First-principles data

Within r2SCAN, the (Hᵢ + N_{Se}) complex in ZnSe (charge 0, atom: Se with 4 Zn at 2.37 to 2.49 Å, 3.5 Å from the defect) is found to have a ground-state Bader charge of Se of -0.80 e and a change in Se Bader charge relative to the perfect crystal of 0.01 e.
N on As's site next to Se on As's site in zinc-blende GaAs [F-43m] (charge +1, atom: Se with 4 Ga at 2.54 to 2.65 Å, part of the defect) was studied in r2SCAN, where its ground-state Bader charge of Se equals -0.74 e.